Computed values

## C$_{8}$H$_{20}$AsLiO$_{4}$ (space group C2/c), at 3 GPa
rVV10 results
remark: without LO-TO splitting
top optical phonon: 3074 cm-1

## CoAuCuBi$_{3}$ (space group P$\bar{3}$m1), -2.4% biaxial strain in the (11-20) plane
MACE-MPA-0 (machine-learned potential) results
energy relative to the unstrained cell: 8.252 meV/atom
mean in-plane stress, positive in tension: -2.525 GPa